r2SCAN ΔSCF on r2SCAN+rVV10 geometries predicts that a surface Ir atom (bonded to 9 Ir, and to Cl of the adsorbate; 0.1 Å above the adsorbate-free surface's top heavy atom; one of 2 alike) beside intact adsorbed TaCl5 on pristine iridium (111) substrate (θ = 0.98 nm⁻²) (remark: its lab check passed, but had no case like this) has a core-level Ir 4f7/2 binding energy (from the Fermi level, calibrated to one measured line) of 60.61 eV, a core-level Ir 4f7/2 binding-energy shift (relative to the substrate's own line) of -0.20 eV, an initial-state part of the Ir 4f7/2 shift (relative to the substrate's own line) of -0.25 eV and a final-state (screening) part of the Ir 4f7/2 shift (relative to the substrate's own line) of 0.05 eV.